{"compound": "Al2SnSi3O11", "space_group": "P1", "method": "SevenNet-l3i5+D3(BJ) (machine-learned potential)", "remark": "doubtful: the cell and its end members may not have kept one structure", "energy of mixing from Al2Si4O11 and Al2Sn4O11 in the P-1 structure [meV/atom]": 49.43}